hafnium germanate in No. 88 (temperature: 300) was studied in Boltzmann equation in the hybrid HSE06, where its direction-averaged lattice thermal conductivity κ_lat at 300 K from the HSE06 phonon BTE equals 12.57 W/mK, its κL along the lowest-κL direction (HSE06, 300 K) equals 9.70 W/mK, its lattice thermal conductivity anisotropy ratio κ_max/κ_min at 300 K (BTE, HSE06) equals 1.44, its average fractional linewidth Γ/ω at T = 300 K from the HSE06 phonon BTE equals 1.08 % and its proportion of lattice thermal conductivity due to interband phonon tunnelling at 300 K (Boltzmann transport, HSE06) equals 2.96 %.

AgAuSiSe3 in No. 9 was studied in phonons at Γ and the response to a field (r2SCAN+rVV10), where its static dielectric constant εs (AMSET input) equals 10.5 and its ħω_po equals 17 meV.

Within DFT (r2SCAN), BaS8 in No. 15 is found to have a V/N of 29.4 A^3/atom.

Sc2VMoC4 in P63/mmc was studied in DFT (r2SCAN), where its formation enthalpy equals -0.55 eV/atom.

Within DFT (r2SCAN), AlSi2C2N in No. 156 (temperature: 300, grain: 20) is found to have a lattice thermal conductivity along the c axis at 300 K (BTE, r2SCAN) of 174.81 W/mK.

Within r2SCAN+rVV10, a (11-20)-oriented surface of NdYIn2O6 in No. 157 is found to have a surface energy γ of 1.16 J/m².

Within DFT (r2SCAN), a (131)-oriented surface of Y5Ge6 in No. 65 is found to have a surface energy γ of 0.89 J/m².

rutile tin dioxide in No. 136 was studied in a fit to the RPA's screening (on r2SCAN's bands), where its screening wavenumber equals 1.44 Å⁻¹.

Within hybrid DFT (HSE06), (SOF3)(BF4) in No. 156 is found to have a calculated smallest direct band-gap energy Eg,dir of 6.34 eV.

Within DFT (r2SCAN), calcium ferrate(IV) in No. 11 is found to have a magnetization M of 0.00 μ_B/atom.

Within DFT (r2SCAN), TiV3C4 in No. 166 is found to have a density ρ of 5.62 g cm⁻³, a signed distance to the hull of all other phases (positive above) of 51 meV/atom, a cohesive energy Ec of 6.79 eV/atom and a DOS at the Fermi level of 0.50 per eV per atom.

GaAlTeO6 in P42nm was studied in DFT (r2SCAN), where its B0 equals 221 GPa.

Within r2SCAN+rVV10, from the optical spectrum, Y2MnTe7 in No. 63 (wavelength: 633, thickness: 10) is found to have an intraband plasma frequency of 5.35 eV.

Within HSE06 with spin-orbit coupling, Cu2MgTe2 in No. 164 is found to have a calculated bandgap of 0.74 eV.

Within DFT (LDA), ScHf3N4 in No. 166 is found to have a density ρ of 11.94 g cm⁻³, a signed distance to the hull of all other phases (positive above) of 13 meV/atom and a DOS at the Fermi level of 0.27 per eV per atom.

TiPd5Au2 in P4/mmm was studied in DFT (r2SCAN), where its B0 equals 178 GPa.